Calculated properties

DFT-PBEsol predicts that the zinc-blende CdO (110) surface (film 9.0 angstroms in thickness) has a CBM depth below vacuum of 5.25 eV. DFT (LDA) predicts that a two-dimensional crystal of NaNbCl6 [P2_1/c] (2-layer stack) has a CBM depth below vacuum of 5.60 eV. DFT (LDA) gives the InGaAlAs3 (11-20) surface [P3m1] (film 8.3 angstroms in thickness) a CBM depth below vacuum of 4.08 eV. HSE06@PBE predicts that the (11-20) surface of PbMgSe2 [R-3m] (8.1 Å film) has a CBM depth below vacuum of 3.17 eV. PBE+D3(BJ) predicts that a two-dimensional crystal of Ga2SeS [P6_3mc] (3-layer stack) (remark: doubtful) has a CBM depth below vacuum of 3.73 eV. r²SCAN+D3(BJ) gives a neutral S vacancy (site 3 of 5) in a sheet of W2MoS5Se (27-atom cell) (remark: doubtful) a CBM depth below vacuum of 4.82 eV. optB88-vdW gives the Cd4ZnS2Se3 (100) surface [Imm2] (film 8.3 angstroms in thickness) a CBM depth below vacuum of 4.27 eV. revPBE gives the monoclinic HfO2 (010) surface [P2_1/c] (film 10.3 angstroms in thickness) a CBM depth below vacuum of 1.67 eV. As measured, HfO2 (phase not stated) has an electron affinity of 2.7 eV. PW91 predicts that the rutile SnO2 (100) surface [P4_2/mnm] (film 7.2 angstroms in thickness) has a CBM depth below vacuum of 6.55 eV. As measured, SnO2 (P42/mnm) has an electron affinity of 4.3 eV. PBE0@PBE predicts that the (111) surface of Mg3P2 [Pn-3m] (10.4 Å film) has a CBM depth below vacuum of 2.27 eV. DFT (r2SCAN) gives the Al5P3As2 (11-20) surface [R3m] (film 3.9 angstroms in thickness) a CBM depth below vacuum of 3.69 eV. PBE+D3(BJ) predicts that the (010) surface of Al3GaP4 [Cm] (7.7 Å film) has a CBM depth below vacuum of 3.78 eV.